Crystal & System & Theory & Average bond length of Si [Å] \\
\hline
hexagonal wurtzite Al$_{0.67}$Sc$_{0.33}$N with a cation-site Si fraction of 8.33% and an anion-site C fraction of 8.33% & stress-free, one quasi-random Al28Sc16Si4C4N44 cell & r²SCAN+rVV10 & 1.820 \\